DFT results

- CaHe2ZrF6 (Fm-3m): r2SCAN (remark: without LO-TO splitting) maximum zone-center phonon frequency (no LO-TO splitting) 628 cm-1
- tetragonal MgZnTe2 (P-4m2, tetragonal): PBEsol (remark: without LO-TO splitting) maximum zone-center phonon frequency (no LO-TO splitting) 298 cm-1
- orthorhombic Ta3Rh5 (Cmmm, orthorhombic): HSE06 (remark: without LO-TO splitting) maximum zone-center phonon frequency (no LO-TO splitting) 220 cm-1
- La4Se3OAt4 (Cm): PET-MAD-S 1.6+D3(BJ) (machine-learned potential) (remark: without LO-TO splitting) maximum zone-center phonon frequency (no LO-TO splitting) 351 cm-1